Simulation summary

Tl(101̄0)/1L-MoS₂ by r2SCAN+rVV10 → unrelaxed work of separation 0.457 J/m², spacing 2.913 Å, work function of the contact 3.657 eV, change of vacuum level on adding the sheet 0.832 eV
Pt₃Sn(111)/1L-WSSe (S side down) by r2SCAN+rVV10 → unrelaxed work of separation 0.805 J/m², spacing 2.646 Å, work function of the contact 5.233 eV, change of vacuum level on adding the sheet -1.048 eV